Relaxed structures from a DFT study of interstitial V at the 90° Shockley partial in Si (Fd-3m)

They can include metastable forms and reference structures, such as a clean host or a free molecule. Learned potentials proposed many of the starting structures, and made any amorphous part.

The defect in the dipole's cell (Si576V, charge +2, net moment 3 μB), relaxed in r2SCAN:
577
Lattice="18.8602 -18.9094 0.0129 21.0645 18.9094 -0.0214 0 0 15.3992" pbc="T T T"
Si 19.641 -16.149 0.018
Si 21.83 -15.349 0.019
Si 15.072 -12.994 0.014
Si 21.736 -12.992 0.014
Si 17.293 -12.201 0.017
Si 23.922 -12.164 0.013
Si 10.55 -9.864 0.016
Si 17.26 -9.836 0.013
Si 23.894 -9.823 0.009
Si 19.486 -9.052 0.012
Si 19.514 -6.692 0.013
Si 26.125 -6.705 0
Si 8.261 -5.884 0.01
Si 15.07 -5.896 0.006
Si 21.741 -5.899 0.007
Si 28.333 -5.915 0.019
Si 28.375 -3.578 0.012
Si 15.167 -3.53 0.005
Si 21.849 -3.541 0.011
Si 3.683 -2.757 0.019
Si 17.44 -2.755 0.006
Si 24.083 -2.748 -0.001
Si 17.737 -0.406 0.014
Si 1.084 0.398 0.029
Si 19.975 0.4 -0.005
Si 20.259 2.749 0.006
Si 34.019 2.709 0.013
Si 7.338 2.788 0.002
Si 13.744 2.893 0.017
Si 29.332 3.432 0.045
Si 22.508 3.545 0.005
Si 15.953 3.603 0.008
Si 36.229 3.551 0.004
Si 29.364 5.83 0.022
Si 16.018 5.939 0.009
Si 22.619 5.903 0.004
Si 31.611 6.644 -0.002
Si 18.228 6.708 0.003
Si 24.863 6.679 0.006
Si 24.895 9.045 0.003
Si 11.637 9.061 -0.01
Si 18.254 9.054 0.003
Si 13.85 9.796 0.024
Si 20.461 9.849 -0.002
Si 27.13 9.827 0.014
Si 20.427 12.204 -0.005
Si 27.105 12.203 0.001
Si 16.055 12.95 -0.016
Si 22.635 12.995 -0.005
Si 22.54 15.354 -0.009
Si 18.114 16.139 -0.012
Si 30.583 -2.85 0.132
Si 3.349 -0.398 0.081
Si 7.63 0.425 0.072
Si 13.348 0.611 0.264
Si 31.142 -0.613 0.658
Si 11.135 0.613 1.255
Si 33.347 -0.602 1.658
Si 11.719 -3.425 1.806
Si 10.577 2.864 1.76
Si 16.327 -16.143 1.941
Si 18.528 -15.343 1.944
Si 18.422 -12.987 1.939
Si 25.023 -12.96 1.923
Si 13.899 -12.254 1.938
Si 20.63 -12.199 1.937
Si 13.893 -9.861 1.93
Si 20.593 -9.843 1.934
Si 27.183 -9.821 1.904
Si 16.132 -9.062 1.94
Si 29.408 -9.104 1.939
Si 9.432 -9.041 1.943
Si 22.801 -9.045 1.934
Si 29.393 -6.777 1.928
Si 16.165 -6.686 1.942
Si 22.82 -6.695 1.933
Si 9.436 -6.637 1.93
Si 31.657 -6.047 1.93
Si 18.411 -5.906 1.939
Si 25.033 -5.901 1.909
Si 11.688 -5.824 1.869
Si 25.132 -3.552 1.931
Si 4.835 -3.536 1.948
Si 18.515 -3.543 1.941
Si 33.78 -2.888 1.93
Si 27.35 -2.773 1.931
Si 14.056 -2.702 1.909
Si 20.766 -2.749 1.931
Si 21.042 -0.398 1.914
Si 27.606 -0.416 1.883
Si 23.313 0.394 1.862
Si 37.715 0.407 1.912
Si 23.619 2.743 1.918
Si 4.076 2.761 1.934
Si 16.967 2.755 1.937
Si 32.738 3.389 1.929
Si 19.193 3.546 1.933
Si 25.912 3.493 1.914
Si 6.228 3.607 1.906
Si 12.711 3.724 1.922
Si 32.722 5.805 1.92
Si 19.3 5.9 1.929
Si 25.989 5.87 1.921
Si 12.736 6.032 1.93
Si 14.95 6.731 1.936
Si 21.523 6.697 1.928
Si 8.344 6.763 1.863
Si 28.269 9.029 1.937
Si 14.965 9.06 1.945
Si 21.56 9.056 1.926
Si 17.161 9.843 1.93
Si 23.784 9.846 1.925
Si 17.128 12.185 1.927
Si 23.759 12.21 1.923
Si 19.319 12.991 1.923
Si 25.982 13.008 1.926
Si 19.22 15.34 1.911
Si 21.404 16.145 1.914
Si 21.085 18.503 1.925
Si 7.059 -2.707 1.956
Si 14.529 -0.374 2.01
Si 4.481 0.414 2
Si 16.746 0.401 1.962
Si 30.39 2.651 2.029
Si 28.251 6.63 1.959
Si 31.592 -3.645 2.064
Si 6.793 -0.341 2.107
Si 29.805 0.343 2.31
Si 11.233 -0.344 3.463
Si 34.259 0.34 3.676
Si 9.467 3.676 3.696
Si 26.082 -9.1 3.842
Si 12.777 -9.031 3.847
Si 12.792 -6.631 3.825
Si 24.067 -2.753 3.849
Si 10.659 -2.651 3.754
Si 24.285 -0.4 3.824
Si 36.573 -0.411 3.783
Si 1.106 0.405 3.845
Si 26.501 0.379 3.772
Si 33.989 2.708 3.827
Si 13.685 2.78 3.829
Si 22.522 3.542 3.844
Si 36.214 3.534 3.836
Si 22.63 5.905 3.847
Si 9.446 6.001 3.766
Si 24.876 6.684 3.843
Si 18.245 9.034 3.85
Si 24.913 9.06 3.845
Si 20.421 12.193 3.847
Si 27.148 12.251 3.846
Si 22.626 12.986 3.845
Si 22.523 15.342 3.84
Si 18.128 16.154 3.836
Si 19.648 -16.146 3.869
Si 21.833 -15.344 3.87
Si 15.065 -13.009 3.858
Si 21.73 -12.995 3.863
Si 17.289 -12.213 3.862
Si 23.923 -12.202 3.859
Si 10.548 -9.87 3.863
Si 23.875 -9.861 3.857
Si 17.26 -9.848 3.86
Si 19.486 -9.061 3.859
Si 26.001 -6.775 3.854
Si 19.516 -6.701 3.858
Si 28.198 -6.066 3.866
Si 15.053 -5.87 3.865
Si 21.739 -5.902 3.858
Si 8.324 -5.805 3.864
V 30.508 -5.234 3.921
Si 28.295 -3.713 3.852
Si 34.839 -3.603 3.879
Si 15.126 -3.493 3.87
Si 21.842 -3.548 3.853
Si 8.311 -3.39 3.854
Si 3.658 -2.766 3.864
Si 17.419 -2.742 3.867
Si 3.337 -0.406 3.87
Si 17.721 -0.393 3.922
Si 13.43 0.423 3.902
Si 19.992 0.398 3.872
Si 20.272 2.749 3.855
Si 26.983 2.705 3.876
Si 7.293 2.89 3.857
Si 15.902 3.55 3.858
Si 29.357 5.824 3.914
Si 15.997 5.901 3.859
Si 31.609 6.635 3.854
Si 18.211 6.685 3.852
Si 11.641 6.755 3.853
Si 11.638 9.074 3.861
Si 13.85 9.794 3.875
Si 20.451 9.837 3.851
Si 27.152 9.859 3.854
Si 13.874 12.12 3.911
Si 16.041 12.971 3.862
Si 30.468 -2.763 4.012
Si 29.322 3.423 3.976
Si 7.703 0.6 4.124
Si 29.872 -0.543 4.558
Si 9.907 0.604 5.124
Si 27.662 -0.603 5.533
Si 10.444 2.848 5.629
Si 11.71 -3.435 5.739
Si 33.418 -0.423 5.71
Si 37.702 0.399 5.704
Si 8.356 6.739 5.717
Si 21.106 18.511 5.742
Si 16.302 -16.152 5.786
Si 18.51 -15.356 5.792
Si 18.412 -12.997 5.79
Si 25.019 -12.947 5.798
Si 13.942 -12.205 5.783
Si 20.621 -12.209 5.79
Si 20.582 -9.854 5.788
Si 13.914 -9.83 5.771
Si 27.187 -9.837 5.769
Si 22.79 -9.063 5.784
Si 29.399 -9.087 5.791
Si 9.431 -9.048 5.789
Si 16.15 -9.047 5.782
Si 29.375 -6.764 5.839
Si 16.178 -6.68 5.779
Si 22.8 -6.718 5.787
Si 9.435 -6.646 5.786
Si 18.422 -5.904 5.783
Si 25.008 -5.937 5.8
Si 11.681 -5.832 5.764
Si 4.82 -3.553 5.78
Si 25.082 -3.604 5.776
Si 18.529 -3.546 5.78
Si 27.296 -2.893 5.782
Si 33.722 -2.785 5.772
Si 7.029 -2.71 5.771
Si 14.017 -2.696 5.819
Si 20.778 -2.749 5.78
Si 21.059 -0.4 5.791
Si 4.319 0.407 5.822
Si 16.587 0.407 5.846
Si 23.296 0.408 5.773
Si 16.955 2.748 5.785
Si 4.079 2.771 5.783
Si 23.597 2.756 5.78
Si 19.189 3.539 5.777
Si 25.87 3.531 5.781
Si 32.862 3.511 5.785
Si 6.236 3.627 5.802
Si 12.658 3.577 5.756
Si 12.704 5.922 5.766
Si 19.298 5.897 5.777
Si 25.973 5.896 5.779
Si 32.785 5.885 5.774
Si 14.915 6.689 5.783
Si 21.525 6.688 5.773
Si 28.229 6.664 5.809
Si 14.946 9.03 5.798
Si 21.559 9.048 5.773
Si 28.26 9.05 5.786
Si 17.152 9.811 5.775
Si 23.784 9.834 5.772
Si 17.132 12.151 5.772
Si 23.754 12.198 5.768
Si 19.315 12.99 5.768
Si 25.975 12.993 5.77
Si 19.223 15.346 5.766
Si 21.41 16.148 5.766
Si 31.648 -6.046 5.933
Si 31.599 -3.672 5.902
Si 6.527 -0.376 5.884
Si 14.265 -0.335 5.948
Si 30.635 2.691 5.888
Si 31.244 0.386 6.192
Si 9.813 -0.375 7.31
Si 10.409 -2.683 7.597
Si 24.44 -0.407 7.643
Si 26.758 0.342 7.552
Si 34.522 0.374 7.601
Si 9.463 3.669 7.588
Si 9.438 5.991 7.645
Si 19.641 -16.149 7.718
Si 21.829 -15.349 7.72
Si 15.072 -12.994 7.714
Si 21.735 -12.992 7.715
Si 17.293 -12.201 7.717
Si 23.921 -12.165 7.714
Si 10.55 -9.863 7.716
Si 17.26 -9.836 7.713
Si 23.892 -9.824 7.712
Si 12.786 -9.052 7.698
Si 19.485 -9.052 7.713
Si 26.101 -9.045 7.692
Si 12.814 -6.666 7.675
Si 19.513 -6.692 7.713
Si 26.12 -6.708 7.709
Si 8.261 -5.884 7.71
Si 15.07 -5.895 7.706
Si 21.74 -5.9 7.714
Si 28.326 -5.919 7.747
Si 28.376 -3.58 7.741
Si 34.81 -3.628 7.686
Si 8.185 -3.511 7.699
Si 15.167 -3.529 7.705
Si 21.849 -3.542 7.708
Si 3.683 -2.757 7.719
Si 17.44 -2.755 7.706
Si 24.083 -2.749 7.703
Si 17.737 -0.406 7.714
Si 36.731 -0.407 7.661
Si 1.084 0.398 7.729
Si 19.974 0.4 7.696
Si 20.259 2.749 7.706
Si 27.022 2.7 7.667
Si 34.018 2.71 7.713
Si 7.338 2.787 7.702
Si 13.744 2.893 7.718
Si 29.331 3.434 7.748
Si 22.508 3.545 7.706
Si 15.953 3.604 7.706
Si 36.229 3.551 7.704
Si 29.363 5.832 7.721
Si 16.018 5.939 7.709
Si 22.618 5.903 7.704
Si 31.61 6.645 7.699
Si 11.642 6.732 7.683
Si 18.228 6.708 7.703
Si 24.862 6.679 7.706
Si 24.895 9.045 7.703
Si 11.639 9.055 7.698
Si 18.254 9.054 7.705
Si 13.85 9.794 7.727
Si 20.46 9.849 7.697
Si 27.13 9.827 7.714
Si 20.427 12.203 7.695
Si 27.105 12.203 7.701
Si 16.047 12.95 7.688
Si 22.635 12.995 7.693
Si 22.54 15.354 7.692
Si 18.109 16.139 7.685
Si 3.349 -0.399 7.78
Si 7.63 0.425 7.772
Si 13.872 12.124 7.832
Si 30.584 -2.853 7.855
Si 13.348 0.611 7.964
Si 31.142 -0.608 8.365
Si 11.135 0.613 8.955
Si 33.345 -0.602 9.361
Si 11.719 -3.425 9.506
Si 10.577 2.864 9.461
Si 16.326 -16.143 9.641
Si 18.527 -15.343 9.644
Si 18.422 -12.987 9.639
Si 25.02 -12.964 9.625
Si 13.898 -12.253 9.638
Si 20.629 -12.198 9.638
Si 13.893 -9.861 9.63
Si 20.594 -9.843 9.634
Si 27.181 -9.828 9.612
Si 16.132 -9.061 9.64
Si 29.397 -9.103 9.631
Si 9.432 -9.041 9.643
Si 22.802 -9.044 9.637
Si 29.396 -6.786 9.644
Si 16.165 -6.685 9.642
Si 22.829 -6.694 9.635
Si 9.436 -6.637 9.63
Si 18.412 -5.906 9.64
Si 25.043 -5.908 9.632
Si 11.687 -5.824 9.569
Si 25.134 -3.557 9.629
Si 4.835 -3.536 9.648
Si 18.516 -3.543 9.641
Si 33.751 -2.891 9.628
Si 14.056 -2.701 9.609
Si 20.767 -2.75 9.631
Si 21.041 -0.398 9.615
Si 27.607 -0.422 9.588
Si 23.311 0.394 9.567
Si 37.712 0.406 9.614
Si 23.619 2.742 9.619
Si 4.074 2.758 9.634
Si 16.967 2.756 9.637
Si 32.735 3.388 9.629
Si 19.193 3.546 9.633
Si 25.911 3.494 9.616
Si 6.225 3.604 9.606
Si 12.71 3.728 9.622
Si 32.722 5.804 9.62
Si 19.299 5.901 9.629
Si 25.989 5.87 9.62
Si 12.734 6.035 9.632
Si 14.95 6.729 9.636
Si 21.523 6.697 9.627
Si 8.338 6.76 9.564
Si 28.268 9.029 9.637
Si 21.558 9.056 9.626
Si 17.157 9.845 9.628
Si 23.783 9.845 9.625
Si 17.129 12.188 9.632
Si 23.758 12.21 9.622
Si 19.318 12.991 9.621
Si 25.981 13.007 9.625
Si 19.213 15.34 9.612
Si 21.399 16.145 9.613
Si 21.083 18.503 9.625
Si 31.579 -6.003 9.741
Si 27.346 -2.777 9.664
Si 7.058 -2.708 9.656
Si 14.529 -0.373 9.711
Si 4.48 0.412 9.7
Si 16.746 0.402 9.661
Si 30.388 2.647 9.729
Si 28.251 6.629 9.66
Si 14.962 9.055 9.653
Si 31.579 -3.681 9.786
Si 6.792 -0.342 9.807
Si 29.805 0.341 10.021
Si 11.233 -0.343 11.163
Si 34.256 0.342 11.377
Si 9.467 3.678 11.396
Si 26.083 -9.074 11.541
Si 12.776 -9.031 11.547
Si 12.792 -6.631 11.525
Si 24.068 -2.756 11.548
Si 10.659 -2.65 11.454
Si 24.29 -0.402 11.525
Si 36.568 -0.414 11.483
Si 1.105 0.405 11.545
Si 26.506 0.377 11.477
Si 33.988 2.708 11.527
Si 13.684 2.784 11.529
Si 22.522 3.542 11.545
Si 36.213 3.534 11.535
Si 22.63 5.905 11.547
Si 9.447 6.002 11.465
Si 24.876 6.684 11.543
Si 18.242 9.036 11.549
Si 24.912 9.059 11.545
Si 20.42 12.193 11.546
Si 27.148 12.251 11.546
Si 22.626 12.986 11.545
Si 22.519 15.341 11.539
Si 18.113 16.15 11.535
Si 19.647 -16.146 11.569
Si 21.833 -15.343 11.57
Si 15.065 -13.009 11.558
Si 21.732 -12.994 11.563
Si 17.289 -12.213 11.561
Si 23.924 -12.198 11.559
Si 10.548 -9.87 11.563
Si 23.885 -9.855 11.557
Si 17.261 -9.848 11.559
Si 19.486 -9.06 11.559
Si 19.519 -6.701 11.558
Si 26.086 -6.747 11.553
Si 28.297 -6.038 11.56
Si 15.053 -5.869 11.565
Si 21.743 -5.904 11.558
Si 8.323 -5.805 11.564
Si 28.329 -3.733 11.56
Si 34.824 -3.609 11.577
Si 15.127 -3.492 11.57
Si 21.844 -3.549 11.552
Si 8.311 -3.39 11.554
Si 3.656 -2.767 11.563
Si 17.42 -2.741 11.567
Si 3.335 -0.407 11.57
Si 17.721 -0.392 11.622
Si 13.429 0.426 11.602
Si 19.992 0.398 11.573
Si 20.272 2.749 11.555
Si 26.984 2.703 11.576
Si 7.293 2.89 11.557
Si 15.901 3.551 11.558
Si 29.358 5.821 11.614
Si 15.996 5.902 11.56
Si 31.609 6.634 11.554
Si 18.21 6.686 11.552
Si 11.639 6.768 11.553
Si 11.637 9.087 11.561
Si 13.853 9.809 11.576
Si 20.449 9.838 11.55
Si 27.152 9.859 11.554
Si 13.853 12.13 11.607
Si 16.025 12.96 11.56
Si 30.459 -2.864 11.718
Si 29.323 3.42 11.677
Si 7.703 0.6 11.823
Si 29.906 -0.614 12.229
Si 9.906 0.604 12.824
Si 27.692 -0.608 13.22
Si 10.444 2.848 13.328
Si 11.71 -3.435 13.439
Si 33.417 -0.425 13.411
Si 37.7 0.398 13.402
Si 8.353 6.742 13.415
Si 21.105 18.511 13.441
Si 16.301 -16.153 13.485
Si 18.51 -15.355 13.492
Si 18.412 -12.997 13.49
Si 25.02 -12.948 13.496
Si 13.941 -12.206 13.483
Si 20.621 -12.208 13.489
Si 20.584 -9.853 13.487
Si 13.915 -9.83 13.47
Si 27.189 -9.835 13.459
Si 22.792 -9.061 13.481
Si 29.393 -9.07 13.494
Si 9.431 -9.048 13.489
Si 16.15 -9.047 13.482
Si 29.392 -6.75 13.505
Si 16.179 -6.68 13.478
Si 22.814 -6.716 13.485
Si 9.434 -6.647 13.485
Si 31.589 -5.993 13.518
Si 18.423 -5.904 13.481
Si 25.024 -5.942 13.476
Si 11.681 -5.832 13.463
Si 4.819 -3.553 13.479
Si 25.082 -3.607 13.477
Si 18.53 -3.546 13.48
Si 27.287 -2.888 13.454
Si 33.709 -2.786 13.477
Si 7.028 -2.71 13.47
Si 14.017 -2.695 13.518
Si 20.78 -2.749 13.48
Si 21.061 -0.4 13.491
Si 4.318 0.406 13.521
Si 16.587 0.407 13.546
Si 23.298 0.406 13.471
Si 16.955 2.749 13.485
Si 4.078 2.771 13.482
Si 23.599 2.755 13.48
Si 19.189 3.539 13.476
Si 25.872 3.53 13.48
Si 32.86 3.509 13.485
Si 6.235 3.626 13.501
Si 12.656 3.582 13.456
Si 12.702 5.928 13.464
Si 19.297 5.898 13.476
Si 25.973 5.895 13.479
Si 32.785 5.882 13.474
Si 14.915 6.688 13.485
Si 21.524 6.688 13.473
Si 28.23 6.662 13.509
Si 14.945 9.027 13.491
Si 21.559 9.048 13.472
Si 28.26 9.048 13.486
Si 17.15 9.813 13.475
Si 23.783 9.834 13.471
Si 17.135 12.154 13.462
Si 23.753 12.198 13.467
Si 19.316 12.99 13.468
Si 25.974 12.993 13.47
Si 19.219 15.346 13.462
Si 21.407 16.148 13.465
Si 31.587 -3.674 13.582
Si 6.526 -0.376 13.583
Si 14.265 -0.334 13.647
Si 30.635 2.682 13.587
Si 31.232 0.373 13.87
Si 9.813 -0.375 15.009
Si 26.77 0.337 15.234
Si 10.409 -2.683 15.296
Si 24.448 -0.406 15.339
Si 34.524 0.374 15.297
Si 9.464 3.671 15.288
Si 9.439 5.993 15.341
Si 12.786 -9.052 15.397
Si 26.102 -9.043 15.383
Si 12.814 -6.667 15.374
Si 34.817 -3.628 15.373
Si 8.185 -3.511 15.398
Si 36.732 -0.407 15.361
Si 27.024 2.697 15.366
Si 11.642 6.736 15.386
Si 13.876 12.13 15.376
